DFT results

a-C:H with 36 at.% H (modeled as C96H54), reaction C=C + H2O → C(OH)-CH of one molecule with one C=C bond, at one 1.34 Å bond picked as typical, with the attacked C bonded to 1 H and 2 C, and the double bond's other C to 3 C at angles of 117° and 126° to the bond; rev-vdW-DF2 on r2SCAN+rVV10 geometries (remark: barely checked against measurements; the glass is a bond-switching model; probably about 0.2 eV too low, to judge by coupled cluster on molecules); transition-state energy (relative to the free gas and the empty glass) 2.56 eV; activation barrier (from the molecule's lowest state beside the bond) 2.14 eV